Calculated properties

Formula; Space group; Functional; Remark; Energy of mixing from Mg2C3 and Ca2C3 in the Pnnm structure [meV/atom]
C6CaMg3; Pm; vdW-DF-cx; doubtful: it includes the strain energy of another functional's geometry; 14.8